DFT results

magnesite (MgCO3) [R-3c, rhombohedral], at p = 6 GPa
functional: DFT-PBEsol
volume change: -4.775 %

CdZnSe2 [P-4m2, tetragonal], at p = 4 GPa
functional: DFT-PBEsol
volume change: -5.789 %